| formula | system | theory | remark | result |
|---|---|---|---|---|
| monolayer GeSe on In(101) | - | r2SCAN+rVV10 with HSE06 band edges | this method failed a lab check: a barrier's change between two contacts, against spectra | n-type Schottky barrier height 0.709 eV; p-type Schottky barrier height 1.161 eV |
| TiIr3 on 4H-SiC(0001) | - | r2SCAN with HSE06 band edges | this method failed its lab check | n-type Schottky barrier height 1.50 eV; p-type Schottky barrier height 1.63 eV |
| Be(0001) on LiYF4(112) (scheelite structure) | - | r2SCAN+rVV10 | - | interfacial spacing d 1.99 Å |
| indium phosphide/Zn₀.₃₇₅Mg₀.₆₂₅Se interface, coherently strained to (110)-oriented InP | - | HSE06 + spin-orbit coupling | this method failed a lab check: barrier for electrons | Ec(second layer) - Ec(first layer) 0.512 eV |
| copper(001) on an yttrium fluoride (010) substrate | - | r2SCAN+rVV10 | - | interfacial spacing d 2.33 Å |
| tetragonal Ba₂ZrS₄(110)/rhombohedral KTbS₂(0001) heterointerface | - | r2SCAN+rVV10 with HSE06 band edges | 4f levels left out | Ev(film) - Ev(substrate) -1.43 eV; Ec(film) - Ec(substrate) -3.20 eV |
| cubic calcium oxide (100)/tetragonal magnesium tantalate (100) heterointerface | - | r2SCAN+rVV10 with HSE06 band edges | - | Ev(film) - Ev(substrate) 3.61 eV; Ec(film) - Ec(substrate) 4.48 eV |
| nitinol/beryllium telluride (110) | - | r2SCAN with HSE06 band edges | this method failed its lab check | n-type Schottky barrier height 1.36 eV; p-type Schottky barrier height 1.04 eV |
| NiSi2 on Si(110), with segregated Mo | - | r2SCAN with HSE06 band edges | this method failed its lab check | n-type Schottky barrier height 0.31 eV; p-type Schottky barrier height 0.81 eV |
| palladium(001) on a dimolybdenum nitride (001) substrate | - | r2SCAN+rVV10 | this method failed its lab check | interfacial work of separation 3.69 J/m^2; work of adhesion Wad (at most 2γ_metal) 3.69 J/m^2; Young's contact angle 41 degrees |
| amorphous SiO₂/largely crystalline HfO₂ with a layer of Sc-Bi oxide containing 75% Sc and 25% Bi | - | r2SCAN with HSE06's opening | a learned potential made the glass | calculated slab Eg 4.745 eV |
| tetragonal Pt₃Ge(112)/orthorhombic antimony trisulfide (100) interface | - | r2SCAN+rVV10 | this method failed a lab check: work of separation | interfacial work of separation 1.17 J/m^2 |
| rhombohedral lanthanum aluminate (011̄2)/tetragonal titanium aluminide (001) interface, which rearranged | - | r2SCAN+rVV10 | this method missed its lab check | out-of-plane static dielectric constant of the film 26.2 |
| crystalline Mo₃Ta on top of zirconia, with 7 O/nm² at the interface | - | r2SCAN meta-GGA | a learned potential made the glass; this method failed its lab check | gate electrode EWF 3.962 eV |
| Rh₂Si/silicon(001), with interfacial Sc | - | r2SCAN meta-GGA | - | interfacial energy γ -0.06 J/m^2 |
| rhombohedral barium hexafluorogermanate (011̄2)/orthorhombic phosphorus pentoxide (100) interface | - | r2SCAN+rVV10 | - | interfacial work of separation 0.43 J/m^2; shortest nearest-neighbour distance across the interface 2.60 Å; interface dipole potential -0.10 eV |
| P63/mmc Ti(10-10) on Cmcm BaPdS2(010) | - | r2SCAN+rVV10 | this method failed a lab check: work of separation | interfacial work of separation 3.06 J/m^2 |
| ZrCr₂/N-terminated diamond(001) | - | r2SCAN with HSE06 band edges | this method failed its lab check | n-type Schottky barrier height 2.90 eV; p-type Schottky barrier height 2.40 eV |
| rhombohedral lanthanum aluminate (101̄4)/monoclinic hafnium trisulfide (001) interface | - | r2SCAN+rVV10 | - | interfacial work of separation 0.39 J/m^2; shortest nearest-neighbour distance across the interface 3.07 Å; interface dipole potential 0.24 eV |
| cubic indium phosphide (110)/tetragonal AlInAs₂(112) [zincblende (110)] heterointerface, lattice match 2 | - | r2SCAN+rVV10 with dielectric-dependent hybrid r2SCAN band edges | not checked against measurements | Ev(film) - Ev(substrate) -0.20 eV; Ec(film) - Ec(substrate) -0.25 eV |
| chromium(110) on an yttrium oxyfluoride (0001) substrate | - | r2SCAN+rVV10 with HSE06 band edges | - | n-type Schottky barrier height 2.25 eV |
| (111)-oriented TiSi contact on (001)-oriented silicon, with phosphorus substituted for silicon at the interface | 1.12×10¹⁴ per cm² | HSE06 hybrid DFT | an idealized interface; the same calculation in r2SCAN failed its lab check | ΦBn 0.50 eV; hole barrier height 0.65 eV |
| tin dioxide/gallium nitride gate stack | - | dielectric-dependent PBE0 | a learned potential made the glass | calculated Eg (insulator) 2.888 eV |
| iridium(001) on an yttrium disilicate (110) substrate | - | r2SCAN+rVV10 | this method failed a lab check: a work of adhesion's change between two substrates | interfacial work of separation 1.56 J/m^2; work of adhesion Wad (at most 2γ_metal) 1.56 J/m^2; Young's contact angle 124 degrees |